Simulation summary

| crystal | symmetry | case | method | result |
|---|---|---|---|---|
| W₆Nb | Fmmm | +1% uniaxial strain parallel to [001] | DFT (PBE) | a 3.190 Å; unit-cell edge length b 4.509 Å; c lattice constant 32.02 Å; calculated density 17.24 g/cm3; avg. NN distance rNN 2.762 Å; shortest bond length from W to its first coordination sphere 2.762 Å |
| VMoS₄ | P6̄m2 | (0001) in-plane biaxial strain of -2.4% | PBE+D3(BJ) | a 3.069 Å; c lattice constant 11.93 Å; calculated density 4.694 g/cm3; avg. NN distance rNN 2.352 Å; shortest bond length from S to its first coordination sphere 2.322 Å; first-shell S bond distance (max.) 2.382 Å |